{"formula": "clean Ru(0001)", "case": "reaction Hf(NO3)4 → HfN4O12* (with its ring open) at a full inhibitor layer of butanethiol (bound by BuSH → C4H9S* + ½ H2; 5.7 per nm²), 1.57 nm² cell, gas at 10 Pa", "xc": "transition-state theory on r²SCAN+rVV10", "remark": "not checked against measurements; an unconfirmed saddle; the inhibitors move aside, over an unknown barrier; with estimated vibrations", "log10 of the reactive sticking probability at 250 °C": -21.6}
{"formula": "hydroxylated monoclinic ZrO2(-111), with 4.5 bridging OH per nm²", "case": "reaction OH* + AcOH → OAc* + H2O (AcOH = acetic acid), 1.33 nm² cell, gas at 10 Pa", "xc": "transition-state theory on optB88-vdW//r²SCAN+rVV10", "remark": "r2SCAN+rVV10 missed its lab check on sticking probabilities; an upper limit; no saddle was found", "log10 of the reactive sticking probability at 250 °C": 0.0}
{"formula": "gas-phase reaction MoOF4 + SiH(OSiH3)3 → MoH(OSi(OSiH3)3)F4", "case": "second reactant: a molecular model of a hydride; surface modeled: silica", "xc": "transition-state theory with Eckart tunneling on ωB97M-V//ωB97X-D3(BJ)", "remark": "not checked against measurements", "common logarithm of the limiting high-pressure reaction probability per collision at 100 °C": -23.0, "common logarithm of the limiting high-pressure reaction probability per collision at 200 °C": -19.4, "common logarithm of the limiting high-pressure reaction probability per collision at 300 °C": -17.0, "common logarithm of the limiting high-pressure reaction probability per collision at 400 °C": -15.4}
{"formula": "clean Cu(111)", "case": "reaction [C2H4]H* + RuO4 → [C2H4]ORuO2(OH)* at a full inhibitor layer of iodoethane (bound by EtI → C2H5* + I*; 2.7 per nm²), 1.48 nm² cell, gas at 10 Pa", "xc": "transition-state theory on rev-vdW-DF2//r²SCAN+rVV10", "remark": "not checked against measurements; an upper limit; with estimated vibrations", "log10 of the reactive sticking probability at 250 °C": 0.0}
{"formula": "gas-phase reaction Ru(C2H5)Cp(CO)2 + Si(NH2)4 → Ru(NHSi(NH2)3)Cp(CO)2 + C2H6", "case": "second reactant: a molecular model of an amino group; surface modeled: silicon nitride", "xc": "transition-state theory with Eckart tunneling on ωB97M-V//ωB97X-D3(BJ)", "remark": "not checked against measurements; another of the model's groups binds in the highest saddle, which may lie too low", "common logarithm of the limiting high-pressure reaction probability per collision at 100 °C": -29.4, "common logarithm of the limiting high-pressure reaction probability per collision at 200 °C": -24.8, "common logarithm of the limiting high-pressure reaction probability per collision at 300 °C": -21.7, "common logarithm of the limiting high-pressure reaction probability per collision at 400 °C": -19.5}
{"formula": "the gas-phase ligand exchange RhCl(CO)2 + SiH(CH3)3 → RhH(CO)2 + SiCl(CH3)3", "xc": "transition-state theory with Eckart tunneling on ωB97M-V//ωB97X-D3(BJ)", "remark": "not checked against measurements; overstated, as the saddle lies below the reactants", "common logarithm of the limiting high-pressure reaction probability per collision at 100 °C": 0.0, "common logarithm of the limiting high-pressure reaction probability per collision at 200 °C": -0.3, "common logarithm of the limiting high-pressure reaction probability per collision at 300 °C": -1.1, "common logarithm of the limiting high-pressure reaction probability per collision at 400 °C": -1.7}
{"formula": "abstraction Al(C2H5)3(g) + OH(g) → Al(C2H4)(C2H5)2(g) + H2O(g)", "xc": "transition-state theory with Eckart tunneling on ωB97M-V//ωB97X-D3(BJ)", "remark": "in ωB97M-V at 300 °C it's limited by collisions, so only an upper bound; overstated, as the saddle lies below the reactants; the pair may be trapped as a complex", "common logarithm of the limiting high-pressure reaction probability per collision at 100 °C": 0.0, "common logarithm of the limiting high-pressure reaction probability per collision at 200 °C": 0.0, "common logarithm of the limiting high-pressure reaction probability per collision at 300 °C": 0.0, "common logarithm of the limiting high-pressure reaction probability per collision at 400 °C": 0.0}
{"formula": "gas-phase reaction WCl5 + Si(OH)(NH2)3 → W(OSi(NH2)3)Cl4 + HCl", "case": "second reactant: a molecular model of a silanol on nitride; surface modeled: silicon nitride", "xc": "transition-state theory with Eckart tunneling on ωB97M-V//ωB97X-D3(BJ)", "remark": "not checked against measurements; overstated, as the saddle lies below the reactants; strong spin-orbit coupling is left out", "common logarithm of the limiting high-pressure reaction probability per collision at 100 °C": -2.2, "common logarithm of the limiting high-pressure reaction probability per collision at 200 °C": -3.0, "common logarithm of the limiting high-pressure reaction probability per collision at 300 °C": -3.5, "common logarithm of the limiting high-pressure reaction probability per collision at 400 °C": -3.8}
{"formula": "amorphous SiO2 film surface with an areal OH density of 4.1/nm²", "case": "reaction [C2H3O2]* + Mo(PhEt)2 → [C2H3O2]Mo(PhEt)* + PhEt (Mo(PhEt)2 = bis(ethylbenzene)molybdenum) at a full inhibitor layer of acetic acid (bound by AcOH + OH* → C2H3O2* + H2O; 3.4 per nm²), less one molecule per cell,, 1.45 nm² cell, gas at 10 Pa", "xc": "transition-state theory on optB88-vdW//r²SCAN+rVV10", "remark": "not checked against measurements; from a constrained structure, not a true saddle; one patch of a glass that a learned potential made; the constraint may raise the top; the products lie above the transition state; the slab has a lower form; with estimated vibrations", "log10 of the reactive sticking probability at 250 °C": -15.2}
{"formula": "gas-phase reaction Mo(CO)5 + Si(NH2)(OSiH3)3 → MoH(NHSi(OSiH3)3)(CO)5", "case": "second reactant: a molecular model of an amino group on oxide; surface modeled: silicon oxynitride", "xc": "transition-state theory with Eckart tunneling on ωB97M-V//ωB97X-D3(BJ)", "remark": "not checked against measurements; the pair has a much lower bound form, so the molecule may stay on the site instead", "common logarithm of the limiting high-pressure reaction probability per collision at 100 °C": -16.9, "common logarithm of the limiting high-pressure reaction probability per collision at 200 °C": -14.8, "common logarithm of the limiting high-pressure reaction probability per collision at 300 °C": -13.4, "common logarithm of the limiting high-pressure reaction probability per collision at 400 °C": -12.4}
{"formula": "bare TiN(100)", "case": "reaction [Cl]* + Ru(EtCp)2 → EtCp* + [Cl]Ru(EtCp) (Ru(EtCp)2 = bis(ethylcyclopentadienyl)ruthenium) at a full inhibitor layer of chlorotrimethylsilane (bound by SiMe3Cl → SiC3H9* + Cl*; 2.2 per nm²), less one molecule per cell,, 1.78 nm² cell, gas at 10 Pa", "xc": "transition-state theory on r²SCAN+rVV10", "remark": "not checked against measurements; no saddle was found; the products lie above the transition state; with estimated vibrations", "log10 of the reactive sticking probability at 250 °C": -21.3}
{"formula": "bare W(110)", "case": "reaction Hf(NO3)4 → HfN4O12* (with its ring open) at a full inhibitor layer of butanethiol (bound by BuSH → C4H9* + S* + ½ H2; 2.7 per nm²), less one molecule per cell,, 1.48 nm² cell, gas at 10 Pa", "xc": "transition-state theory on optB88-vdW//r²SCAN+rVV10", "remark": "not checked against measurements; a higher saddle may lie on the way; an upper limit; with estimated vibrations", "log10 of the reactive sticking probability at 250 °C": 0.0}